| compound | space group | case | functional | lattice constant a [Å] | lattice constant c [Å] | density [g/cm³] | mean distance to the nearest neighbour [Å] | shortest distance from Na to its first shell of neighbours [Å] | longest distance from Na to its first shell of neighbours [Å] |
|---|---|---|---|---|---|---|---|---|---|
| sodium bismuth sulfide (NaBiS$_{2}$) | R$\bar{3}$m | under biaxial strain of +2.25% in the (0001) plane | PBEsol | 4.103 | 19.76 | 5.121 | 2.862 | 2.932 | 2.932 |